Calculated properties

At the PET-OMat-S (machine-learned potential) level, the (0001) surface of Bi2AuPd3Sb6 in No. 148 (d_slab = 7.4 Å) shows a surface energy of 0.60 J/m2. At the HISS level, the (11-20) surface of SrNiCuSi in P-6m2 (4.0 Å film) (remark: doubtful: it includes the strain energy of another functional's geometry) shows a surface energy of 1.11 J/m2. According to DFT (PBEsol), the (10-10) surface of SrCu3Si2 in P63/mmc (7.0 Å film) has a surface energy of 1.45 J/m2. According to HSE06 hybrid DFT, the (0 0 1) surface of Ni8PtCo2 in No. 12 (d_slab = 10.7 Å) (remark: doubtful: it includes the strain energy of another functional's geometry) has a surface energy of 1.52 J/m2. At the DFT (PBEsol) level, the (110) surface of Al2GeTe in I-42d (19.0 Å film) shows a surface energy of 0.66 J/m2. According to EAM (force field), the (1 0 0) surface of Cu3Pt4W in No. 139 (d_slab = 3.9 Å) has a surface energy of 2.43 J/m2. At the WC level, the (11-20) surface of ordered In0.2Al0.8P0.6Sb0.4 in No. 160 (d_slab = 6.2 Å) (remark: doubtful: it includes the strain energy of another functional's geometry) shows a surface energy of 0.74 J/m2. According to PET-OMat-S (machine-learned potential), the (1 0 0) surface of NaK2I3 in No. 71 (d_slab = 7.2 Å) has a surface energy of 0.17 J/m2. At the HSE06 hybrid DFT level, the (10-11) surface of Sr2P in No. 166 (d_slab = 11.2 Å) (remark: doubtful: it includes the strain energy of another functional's geometry) shows a surface energy of 0.47 J/m2. At the DFT-LDA level, the (10-10) surface of In2ScN3 in No. 164 (d_slab = 5.6 Å) (remark: doubtful: it includes the strain energy of another functional's geometry) shows a surface energy of 2.73 J/m2. According to HSE06 hybrid DFT, the (1 0 0) surface of Pt5Rh5Nb2 in No. 12 (d_slab = 5.2 Å) (remark: doubtful: it includes the strain energy of another functional's geometry) has a surface energy of 2.30 J/m2. According to r2SCAN meta-GGA, the (1 0 0) surface of AuPdLaGe2 in No. 129 (d_slab = 6.6 Å) has a surface energy of 1.15 J/m2. According to HISS+SOC, the (1 0 1) surface of RbIF in No. 139 (d_slab = 8.1 Å) (remark: doubtful: it includes the strain energy of another functional's geometry) has a surface energy of 0.13 J/m2. At the SG4 level, the (0 1 0) surface of Co5MoTi6 in No. 65 (d_slab = 6.3 Å) (remark: doubtful: it includes the strain energy of another functional's geometry) shows a surface energy of 2.30 J/m2. According to vdW-DF3-opt1, the (010) surface of SrCa5S6 in C2/m (6.0 Å film) (remark: doubtful: it includes the strain energy of another functional's geometry) has a surface energy of 1.21 J/m2. According to PET-OMat-S (machine-learned potential), the (1 0 0) surface of Mo4WTa in No. 65 (d_slab = 8.9 Å) has a surface energy of 2.87 J/m2. At the r2SCAN meta-GGA level, the (10-10) surface of Sc3IrO in R-3c (3.5 Å film) shows a surface energy of 1.31 J/m2. At the DFT-LDA level, the (0 0 1) surface of CdPb2S3 in No. 63 (d_slab = 11.7 Å) (remark: doubtful: it includes the strain energy of another functional's geometry) shows a surface energy of 0.24 J/m2. At the r2SCAN+rVV10 level, the (0001) surface of CoSr3C3N3 in No. 176 (d_slab = 8.0 Å) shows a surface energy of 0.83 J/m2. According to MACE-MPA-0 (machine-learned potential), the (010) surface of Sc2GaAlN4 in C2/m (6.1 Å film) has a surface energy of 1.92 J/m2. According to TM, the (100) surface of LaGa2Al4 in Cmmm (8.5 Å film) (remark: doubtful: it includes the strain energy of another functional's geometry) has a surface energy of 1.12 J/m2. At the HSE06 hybrid DFT level, the (1 1 0) surface of HfFr4Te4 in No. 121 (d_slab = 10.9 Å) (remark: doubtful: it includes the strain energy of another functional's geometry) shows a surface energy of 0.16 J/m2. According to HSE06 hybrid DFT, the (10-10) surface of PtIrTi in No. 194 (d_slab = 11.3 Å) (remark: doubtful: it includes the strain energy of another functional's geometry) has a surface energy of 2.17 J/m2. At the DFT (PBEsol) level, the (11-20) surface of ordered Ta0.5Nb0.5C in No. 160 (d_slab = 6.2 Å) shows a surface energy of 3.56 J/m2. According to HSE06 hybrid DFT, the (010) surface of Cs2NH5 in Cm (10.9 Å film) has a surface energy of 0.13 J/m2. At the r2SCAN meta-GGA level, the (0 1 0) surface of ordered Cd0.6Hg0.4S0.2Te0.8 in No. 1 (d_slab = 9.0 Å) shows a surface energy of 0.22 J/m2. At the DFT (PBEsol) level, the (100) surface of Sc2PdZn6 in C2/m (9.0 Å film) shows a surface energy of 1.23 J/m2. At the DFT-LDA level, the (110) surface of PdNiSb in F-43m (6.2 Å film) (remark: doubtful: it includes the strain energy of another functional's geometry) shows a surface energy of 1.38 J/m2. At the DFT (PBEsol) level, the (1 0 0) surface of Gd2S3-type scandia in No. 62 (d_slab = 8.4 Å) shows a surface energy of 0.73 J/m2. At the r2SCAN+rVV10 level, the (1 1 0) surface of CrCs2F6 in No. 225 (d_slab = 6.3 Å) (remark: doubtful: it includes the strain energy of another functional's geometry) shows a surface energy of 0.16 J/m2. At the r2SCAN+SOC level, the (1 0 0) surface of Rh2ThB2C in No. 139 (d_slab = 5.8 Å) (remark: doubtful: it includes the strain energy of another functional's geometry) shows a surface energy of 2.32 J/m2. At the r2SCAN+rVV10 level, the (10-10) surface of titanium orthosilicate in No. 186 (d_slab = 4.8 Å) shows a surface energy of 1.38 J/m2.